GGA-PBE gives an oxygen-on-carbon substitution (O_C) (next to 2 Hf and 4 Zr) in ordered Hf0.5Zr0.5C (space group P4/mmm) (12.5% O) an electronic DOS in a window of about ±0.4 eV centered on the Fermi energy of 0.204 states/eV per atom. GGA-PBE gives B substituting for C (site 1 of 2) in Nb3W2C2N3 (space group P3m1) (25% B) an electronic DOS in a window of about ±0.4 eV centered on the Fermi energy of 0.257 states/eV per atom. GGA-PBEsol predicts that a 2D sheet of PdNb2Se5S has an electronic DOS in a window of about ±0.4 eV centered on the Fermi energy of 0.207 states/eV per atom and a mixing enthalpy ΔH_mix with respect to PdNb2S6 and PdNb2Se6 in the same 2D structure of -1.431 meV per atom. GGA-PBEsol gives a tungsten-on-molybdenum substitution (W_Mo) in A15 trimolybdenum silicide (8.33% W) an electronic DOS in a window of about ±0.4 eV centered on the Fermi energy of 0.459 states/eV per atom. optB88-vdW predicts that Bi substituting for Co in CoNi2S4 (space group Fddd) (1 in 4) has an electronic DOS in a window of about ±0.4 eV centered on the Fermi energy of 0.581 states/eV per atom. GGA-PBE gives an antimony-on-silicon substitution (Sb_Si) (site 4 of 4) in IrPt3Si4 (iridium platinum silicide) (space group Pm) (1 in 16) an electronic DOS in a window of about ±0.4 eV centered on the Fermi energy of 0.250 states/eV per atom. GGA-PBEsol gives a gold-on-platinum substitution (Au_Pt) in intermetallic MnFePtNi5 (space group Immm) (1 in 4) an electronic DOS in a window of about ±0.4 eV centered on the Fermi energy of 0.851 states/eV per atom, a spin polarization around the Fermi energy of -27.48 %, a cell spin magnetic moment of 38.17 μB and a maximum local spin moment of 3.208 μB. GGA-PBEsol predicts that intermetallic NaAu3 (space group Fm-3m) (remark: doubtful) has an electronic DOS in a window of about ±0.4 eV centered on the Fermi energy of 0.260 states/eV per atom. r²SCAN predicts that a sulfur-on-nitrogen substitution (S_N) (site 2 of 2) in Ta5NbN3 (tantalum niobium nitride) (space group Cm) (1 in 9) has an electronic DOS in a window of about ±0.4 eV centered on the Fermi energy of 0.429 states/eV per atom. r²SCAN gives an oxygen-on-nitrogen substitution (O_N) (next to 4 Hf and 2 Ti) in HfTi2N3 (hafnium titanium nitride) (space group I4/mmm) (1 in 15) an electronic DOS in a window of about ±0.4 eV centered on the Fermi energy of 0.379 states/eV per atom. GGA-PBEsol predicts that a copper-on-manganese substitution (Cu_Mn) (12-fold site) in Mg2Mn2N (magnesium manganese nitride) (space group Cmmm) (1 in 12) has an electronic DOS in a window of about ±0.4 eV centered on the Fermi energy of 0.618 states/eV per atom, a spin polarization around the Fermi energy of -6.11 %, a cell spin magnetic moment of 3.858 μB and a maximum local spin moment of 3.842 μB. GGA-PBE gives a zinc-on-cobalt substitution (Zn_Co) (6-fold site) in intermetallic YCo5 (space group P6/mmm) (10% Zn) an electronic DOS in a window of about ±0.4 eV centered on the Fermi energy of 1.283 states/eV per atom, a spin polarization around the Fermi energy of -59.87 %, a cell spin magnetic moment of 11.56 μB and a maximum local spin moment of 1.487 μB. GGA-PBEsol gives a neutral platinum vacancy (V_Pt) in intermetallic ThPt2 (space group Fd-3m) (24-atom cell) an electronic DOS in a window of about ±0.4 eV centered on the Fermi energy of 0.800 states/eV per atom. r2SCAN+rVV10 gives an arsenic-on-selenium substitution (As_Se) (site 1 of 3) in W3MoSe3Te5 (space group Pm) (1 in 6) an electronic DOS in a window of about ±0.4 eV centered on the Fermi energy of 0.270 states/eV per atom. PBE+D3(BJ) gives a bromine-on-selenium substitution (Br_Se) (site 2 of 3) in SnPt2Se6 (tin platinum selenide) (space group P-3m1) (1 in 24) an electronic DOS in a window of about ±0.4 eV centered on the Fermi energy of 0.252 states/eV per atom. LAK predicts that intermetallic LaYAl4 (space group I-4m2) has an electronic DOS in a window of about ±0.4 eV centered on the Fermi energy of 0.481 states/eV per atom. r2SCAN+rVV10 gives intermetallic Cu6AlSn (space group Pmm2) an electronic DOS in a window of about ±0.4 eV centered on the Fermi energy of 0.278 states/eV per atom. SCAN predicts that IrPt2PdSi4 (iridium platinum palladium silicide) (space group Pm) has an electronic DOS in a window of about ±0.4 eV centered on the Fermi energy of 0.227 states/eV per atom. r²SCAN gives a neutral native antimony interstitial (Sb_i) in ordered InP0.5Sb0.5 (space group R3m) (28-atom cell) an electronic DOS in a window of about ±0.4 eV centered on the Fermi energy of 0.114 states/eV per atom. GGA-PBEsol predicts that a carbon-on-nitrogen substitution (C_N) (next to 2 Hf and 4 Zr) in ordered Hf0.75Zr0.25N (space group P4/mmm) (1 in 16) has an electronic DOS in a window of about ±0.4 eV centered on the Fermi energy of 0.294 states/eV per atom. GGA-PBE gives a neutral tungsten vacancy (V_W) (next to 5 Ge and 5 Si) in W2MoGe2Si4 (space group Cm) (27-atom cell) an electronic DOS in a window of about ±0.4 eV centered on the Fermi energy of 0.189 states/eV per atom. r²SCAN predicts that HfZr2TiN4 (hafnium zirconium titanium nitride) (space group P4/mmm) has an electronic DOS in a window of about ±0.4 eV centered on the Fermi energy of 0.371 states/eV per atom. r²SCAN predicts that a 2D sheet of C2As2Te has an electronic DOS in a window of about ±0.4 eV centered on the Fermi energy of 0.218 states/eV per atom. GGA-PBEsol predicts that CoNi3Si8 (cobalt nickel silicide) (space group Pm-3m) (remark: doubtful) has an electronic DOS in a window of about ±0.4 eV centered on the Fermi energy of 0.170 states/eV per atom.